crystal; system; method; remark; activation energy from the adsorbed state [eV]; ETS relative to the separated reactants [eV]; reverse barrier height measured from the adsorbed product state [eV]; maximum rise in energy from any state to a later one on the full reaction and desorption profile [eV]
OH-terminated α-cristobalite SiO₂(101) with 4.9 OH nm⁻² as single silanols; reaction O-H* + InCl3 → O-InCl2* + HCl (first ligand exchange), cell area 1.63 nm²; HSE06-D3(BJ)//r2SCAN+rVV10; r2SCAN+rVV10 missed its lab check on barriers; 0.76; -0.60; 0.11; 1.11